Simulation summary

1. Mg2CuSrF8 [Cmmm]: r2SCAN largest spin moment on one atom 0.799 μB
2. NpBr4 [I4_1/amd], +0.75% (100) biaxial strain: PBEsol largest spin moment on one atom 3.085 μB, energy relative to the unstrained cell 0.747 meV/atom, mean in-plane stress, positive in tension 0.536 GPa
3. C6H16CoN10O8 [P-1], +1.2% (001) biaxial strain: rVV10 largest spin moment on one atom 2.601 μB, energy relative to the unstrained cell 0.301 meV/atom, mean in-plane stress, positive in tension 0.454 GPa
4. C14H16Cu2N8S4 [P-1], under an applied pressure of 1 GPa: r2SCAN+D3(BJ) largest spin moment on one atom 0.510 μB